{"compound": "YMgRhIn3", "space_group": "Pmma", "system": "(211) surface", "method": "RPBE", "remark": "on (211), C next to Rh, H to Rh and Y", "energy of CH4's fragments side by side in RPBE [eV]": 0.60}